HfTaNbSi6 (space group P2) / GGA-PBEsol / electronic DOS in a window of about ±0.2 eV centered on the Fermi energy 0.220 states/eV per atom
TiWNb3Ru5 (space group Pm) / GGA-PBE / cell volume per atom 15.6 Å³/atom